Computed values

## Cu(111) (clean surface), reaction Ru(chd)(CO)3 → Ru(CO)3* + chd* (Ru(chd)(CO)3 = tricarbonyl(1,3-cyclohexadiene)ruthenium) at a full inhibitor layer of acetylacetone (enol) (bound by Hacac → C5H7O2* + ½ H2; 2.7 per nm²), 1.48 nm² surface unit cell, gas-phase pressure of 10 Pa
transition-state theory on rev-vdW-DF2//r2SCAN+rVV10 results
remark: not checked against measurements; from a constrained structure, not a true saddle; the inhibitors move aside, over an unknown barrier; with estimated vibrations
Arrhenius activation energy referenced to the adsorbed state at 250 °C: 0.76 eV
log10(k/s⁻¹) from the adsorbed state at 250 °C: 6.7
decadic logarithm of the reverse reaction rate constant, k in s⁻¹, at 250 °C: 2.9
log10 of the gross forward rate per site in s⁻¹ at 250 °C, not corrected for the reverse reaction: -6.8

## bare TiN(100), reaction [C5H9O2]* + Mo(CO)6 → [C5H9O2]Mo(CO)5* + CO at a full inhibitor layer of pivalic acid (bound by tBuCOOH → C5H9O2* + ½ H2; 3.9 per nm²), 1.78 nm² cell, gas at 10 Pa
transition-state theory on optB88-vdW//r2SCAN+rVV10 results
remark: not checked against measurements; from a constrained structure, not a true saddle; its electronic state is in doubt; the reference layer relaxed to a lower form; with estimated vibrations
Arrhenius activation energy referenced to the adsorbed state at 250 °C: 5.61 eV
log10(k/s⁻¹) from the adsorbed state at 250 °C: -43.5

## chlorinated monoclinic HfO₂(1̄11) slab with a terminal Cl density of 2.3 nm⁻² and a bridging Cl density of 6.9 nm⁻², reaction Cl* + Hf(MeCp)2Me(OMe) → Me* + Hf(MeCp)2Cl(OMe) (Hf(MeCp)2Me(OMe) = methoxo(methyl)bis(methylcyclopentadienyl)hafnium), 1.31 nm² surface unit cell, gas-phase pressure of 10 Pa
transition-state theory on optB88-vdW//r2SCAN+rVV10 results
remark: r2SCAN+rVV10 missed its lab check on sticking probabilities; includes the strain of a crowded layer
Arrhenius activation energy referenced to the adsorbed state at 250 °C: 1.76 eV
log10(k/s⁻¹) from the adsorbed state at 250 °C: -6.2
decadic logarithm of the reverse reaction rate constant, k in s⁻¹, at 250 °C: -4.7
log10 of the reactive sticking probability at 250 °C: -16.9

## W(110) (clean surface), reaction MoCl5 → MoCl4* + Cl* at a full inhibitor layer of aniline (bound by aniline → C6H6N* + ½ H2; 2.7 per nm²), 1.48 nm² surface unit cell, gas-phase pressure of 10 Pa
transition-state theory on rev-vdW-DF2//r2SCAN+rVV10 results
remark: not checked against measurements; from a constrained structure, not a true saddle; the inhibitors move aside, over an unknown barrier; with estimated vibrations
Arrhenius activation energy referenced to the adsorbed state at 400 °C: 0.18 eV
log10(k/s⁻¹) from the adsorbed state at 400 °C: 11.9
log10 of the gross forward rate per site in s⁻¹ at 400 °C, not corrected for the reverse reaction: 4.1

## Ru(0001) (clean surface), reaction [C2H3O2]* + CoCp2 → C5H5* + [C2H3O2]Co(C5H5)* (CoCp2 = bis(cyclopentadienyl)cobalt) at a full inhibitor layer of acetic acid (bound by AcOH → C2H3O2* + ½ H2; 7.6 per nm²), 1.57 nm² surface unit cell, gas-phase pressure of 10 Pa
transition-state theory on optB88-vdW//r2SCAN+rVV10 results
remark: not checked against measurements; from a constrained structure, not a true saddle; with estimated vibrations
Arrhenius activation energy referenced to the adsorbed state at 250 °C: 5.28 eV
log10(k/s⁻¹) from the adsorbed state at 250 °C: -39.2
log10 of the reactive sticking probability at 250 °C: -52.4

## dried non-crystalline SiO₂ featuring exposed, strained Si sites and free OH groups at an areal density of 1.4 nm⁻², reaction Ru(EtCp)2 → RuC14H17* + H* (Ru(EtCp)2 = bis(ethylcyclopentadienyl)ruthenium) at a full inhibitor layer of aniline (bound by aniline → C6H6N* + H*; 1.4 per nm²), less one molecule per cell,, 1.45 nm² surface unit cell, gas-phase pressure of 10 Pa
transition-state theory on HSE06-D3(BJ)//r2SCAN+rVV10 results
remark: not checked against measurements; an unconfirmed saddle; crowded by its periodic images; one patch of a glass that a learned potential made; the slab has a lower form; with estimated vibrations
Arrhenius activation energy referenced to the adsorbed state at 250 °C: 0.85 eV
log10(k/s⁻¹) from the adsorbed state at 250 °C: 2.9